Crystal; Symmetry; Case; Method; Remark; Result
polar Pca2₁ phase of ZrO2 doped with N on 3.12% of anion sites and compensated by vacancies on 1.56% of O sites; -; (111) film at +2% biaxial strain, Zr32O61N2 cell; DFT-r2SCAN; not checked against measurements; "lattice constant a 5.328 Å; lattice constant b 5.121 Å; lattice constant c 5.139 Å"
CCO adsorbed on the Mo(110) surface; -; -; RPBE//rev-vdW-DF2; the same calculation in rev-vdW-DF2 missed its lab check; formation energy (against CH4(g), H2O(g) and H2(g)) 2.77 eV
wurtzite AlN doped with 33.3% Gd on the cation sites; -; (0001) film at -2% biaxial strain, one quasi-random Al32Gd16N48 cell, single domain; DFT-r2SCAN; not checked against measurements; "elastic constant C11 251 GPa; elastic constant C12 132 GPa; elastic constant C13 124 GPa; elastic constant C33 266 GPa; elastic constant C44 54 GPa"
gas-phase dissociation RuCpEt⁻ → RuEt⁻ + Cp; -; -; ωB97M-V//ωB97X-D3(BJ); "not checked against measurements; spin-contaminated"; dissociation energy at 0 K 3.96 eV
NiSi; Pnma; MnP-type structure, axes b < a < c, in shear on (010) along [100], other stresses relaxed; DFT-r2SCAN; not well converged with the k-mesh, so an early peak may not be real; "true shear stress (at 1.4% shear strain) 1.96 GPa; true shear stress (at 3.5% shear strain) 4.85 GPa; true shear stress (at 7% shear strain) 9.32 GPa; true shear stress (at 10.5% shear strain) 13.2 GPa; true shear stress (at 14% shear strain) 15.7 GPa; true shear stress (at 15.2% shear strain) 16.1 GPa"
CaAu; Cmcm; r2SCAN structure, axes a < c < b; LAK; -; ballistic conductance per area (across the (111) plane) 0.555 ×10¹⁵ S/m²
HfCoAs; Pnma; r2SCAN structure, axes b < a < c; r2SCAN + Boltzmann transport with a constant relaxation time; "this method missed its lab check on Hall coefficients for a constant mean free path; its Fermi surface is small, so slight doping could change this greatly"; "ordinary weak-field Hall coefficient at 295 K (negative if electron-like) (field along a) -288 ×10⁻¹⁰ m³/C; ordinary weak-field Hall coefficient at 295 K (negative if electron-like) (field along b) -14.8 ×10⁻¹⁰ m³/C; ordinary weak-field Hall coefficient at 295 K (negative if electron-like) (field along c) 190 ×10⁻¹⁰ m³/C; ordinary weak-field Hall coefficient at 295 K (negative if electron-like) (averaged over directions) -37.4 ×10⁻¹⁰ m³/C"
reaction Ru(Me-amd)2(CO)2(g) + 4 (CH3)2NNH2(g) → Ru(s) + 4 CH3NCH2(g) + 8 HCN(g) + 2 CO(g) + 11 H2(g); -; Me-amd: N,N'-dimethylacetamidinate; ωB97M-V with measured sublimation enthalpies; this method missed its lab check; reaction enthalpy at 298 K 12.17 eV
GaP; P6_3mc; (0001) extrinsic stacking fault; DFT-r2SCAN; not checked against measurements; "fault energy -76.4 mJ/m²; fault energy before relaxation -73.5 mJ/m²"
rutile SnO2; P42/mnm; 300 K, relaxation-time approximation; HSE06 (partly with r2SCAN force constants) + Boltzmann transport (3- and 4-phonon and isotope scattering); -; "phonon frequency (below which 10% of the heat is carried) 0.80 THz; phonon frequency (below which 50% of the heat is carried) 3.1 THz; phonon frequency (below which 90% of the heat is carried) 7.3 THz"
an O vacancy holding two H in amorphous In-Zn oxide (In:Zn = 1:5); -; mean over sites; DD-PBE0; "a learned potential made the glass; not checked against measurements"; "transition level below conduction band (+2/0) -0.23 eV; transition level below conduction band (+2/0, after any downhill hop at each charge) -0.25 eV"
bare GaN(10-10) surface; -; "N atom (in C6H18HfN3; bonded to 2 C and Hf, and to Ga of the surface; one of 2 alike) of the adsorbed product of the step Hf(NMe2)4 → Hf(NMe2)3* + NMe2*, coverage 1.01 per nm²"; PBEsol ΔSCF on r2SCAN+rVV10 geometries; "not checked against measurements; the product may have lower forms"; core-level N 1s binding-energy shift (relative to N bonded to 2 C and Hf in gaseous Hf(NMe2)4) 1.00 eV